First-principles data

Q: What does AMSET in r²SCAN with spin-orbit coupling give for Sc2MoO6 (P42/mnm) (temperature: 300, carriers: electrons, doping: 19)?
A: The AMSET-calculated electron mobility μ_e at room temperature is 9 cm²/(V s), the n-type Seebeck coefficient S (10¹⁹ cm⁻³, 300 K, AMSET) is -414 μV K⁻¹ and the maximum n-type power factor at room temperature (AMSET) is 19.3 μW/(cm K²).

Task: estimate the AMSET (r²SCAN's bands fitted to HSE06's, with spin-orbit coupling) result for In2SbP (I-42d, No. 122) (temperature: 300, bands: hse06, carriers: electrons, doping: 19).
Answer: AMSET-calculated electron mobility μ_e at room temperature 7066 cm²/(V s), electron drift mobility along the second-best axis at room temperature from AMSET 6720 cm²/(V s), POP share of the total electron scattering rate at room temperature (pure crystal) 94 %, intrinsic electron–polar-phonon scattering rate at room temperature 4.4 per ps, AMSET-calculated mobility at room temperature for an electron concentration of 10¹⁹ cm⁻³ 1924 cm²/(V s) and AMSET n-type conductivity at room temperature for n = 10¹⁹ cm⁻³ 3082 S/cm

Task: estimate the AMSET in r²SCAN with spin-orbit coupling result for GeSb4Se8 (F-43m, No. 216) (temperature: 300, carriers: electrons, doping: 19).
Answer: AMSET-calculated electron mobility μ_e at room temperature 145 cm²/(V s), n-type Seebeck coefficient S (10¹⁹ cm⁻³, 300 K, AMSET) -227 μV K⁻¹ and maximum n-type power factor at room temperature (AMSET) 38.5 μW/(cm K²)

Q: What does AMSET in r²SCAN with spin-orbit coupling give for Ag3SbS4 (Pmn21, No. 31) (temperature: 300, carriers: electrons, doping: 19)?
A: The AMSET-calculated electron mobility μ_e at room temperature is 393 cm²/(V s), the n-type Seebeck coefficient S (10¹⁹ cm⁻³, 300 K, AMSET) is -105 μV K⁻¹ and the maximum n-type power factor at room temperature (AMSET) is 6.3 μW/(cm K²).

Q: What does AMSET in r²SCAN with spin-orbit coupling give for Ag3PSe4 (Pmn21) (temperature: 300, carriers: electrons, doping: 19)?
A: The AMSET-calculated electron mobility μ_e at room temperature is 211 cm²/(V s), the n-type Seebeck coefficient S (10¹⁹ cm⁻³, 300 K, AMSET) is -122 μV K⁻¹ and the maximum n-type power factor at room temperature (AMSET) is 7.1 μW/(cm K²).